Computed values

Q: What does AM05 give for AlBN2 (P3m1, trigonal) (4 GPa)?
A: The min. optical phonon freq. at Γ (imag. as negative) is 301.5 cm⁻¹ and the average ε∞ is 4.899.

Task: estimate the DFT-PBEsol result for InSbTe4 (Cmmm) (remark: without LO-TO splitting).
Answer: highest Γ-point phonon frequency 150 cm⁻¹